First-principles data

FeZn (P4/mmm)
functional: r2SCAN meta-GGA
compression modulus: 139 GPa